DFT results

1. Ti2Pt3 [Fmmm]: r2SCAN theoretical electronic band gap 0.00 eV
2. Pt2PdTe6 [P-31m], (10-10) surface, 12.1 Å film: HSE12s theoretical electronic band gap 0.00 eV
3. tetragonal PtNi3Al4 [I4/mmm], neutral point defect V_Al (next to 6 Al, 6 Ni and 2 Pt), 32-atom cell: r2SCAN electronic DOS in a window of about ±0.4 eV centered on the Fermi energy 0.445 states/eV per atom
4. Cs2AgAuBr3Cl3 [Fmm2]: PBEsol heat of formation -1.10 eV atom⁻¹
5. cubic AgSnSb [F-43m], (1 1 0) slab, 11.9 Å film: PBEsol surface energy per unit area 0.54 J/m^2
6. cubic SrAu4Sn [F-43m]: r2SCAN a-axis lattice constant 8.022 angstrom
7. chalcopyrite AgGaSe2, point defect Rh_Ag, 1 in 8: r2SCAN a-axis lattice constant 6.036 angstrom, unit cell dimension c 10.76 angstrom, mean dopant-site bond length (CN = 4) 2.451 angstrom, change in average atomic volume -1.517 %
8. WTaAs3 [C2/m], (100) surface, 11.0 Å film: HISS (remark: doubtful: it includes the strain energy of another functional's geometry) surface energy per unit area 0.74 J/m^2
9. La2PdAl6, thin (10-10)-oriented layer, about 10 Å thick (on the ordered crystal's own axes): PBEsol a-axis lattice constant 5.741 angstrom, b 6.046 angstrom, mean nearest-neighbor separation 2.677 angstrom, out-of-plane distance between the outermost atoms 8.803 angstrom
10. orthorhombic MgZrNi2Bi2 [Fdd2], point defect Ta_Zr, 1 in 4: r2SCAN energy of substitution 2.17 eV
11. orthorhombic ordered Ta0.25Nb0.75Mo [Pmmm], point defect Pb_Mo (next to 4 Nb and 4 Ta), 1 in 16: r2SCAN electronic DOS in a window of about ±0.4 eV centered on the Fermi energy 0.666 states/eV per atom
12. tetragonal RuNiAl2 [P4/mmm]: HSE06 electronic DOS in a window of about ±0.4 eV centered on the Fermi energy 0.154 states/eV per atom